Calculated properties

formula & space group & theory & result \\
\hline
tetragonal V4ZnSi3 & I4/mcm & DFT (r2SCAN) & largest atomic moment 0.95 μB; magnetisation 0.00 T; size of the spin polarisation at Fermi level 0.00 %; lead of parallel spins over the best other order -16 meV per magnetic atom \\
monoclinic CsCu6F18 & P2/m & r2SCAN+U & largest atomic moment 1.18 μB; magnetisation 0.00 T; lead of parallel spins over the best other order -132 meV per magnetic atom \\
orthorhombic Co4Sn5 & Pnma & DFT (r2SCAN) & largest atomic moment 1.28 μB; magnetisation 0.00 T; size of the spin polarisation at Fermi level 0.00 %; lead of parallel spins over the best other order -21 meV per magnetic atom \\
tetragonal Mn2Co4GeAs & P4/mmm & DFT (r2SCAN) & largest atomic moment 3.32 μB; magnetisation 1.38 T; size of the spin polarisation at Fermi level 100 %; lead of parallel spins over the best other order 196 meV per magnetic atom \\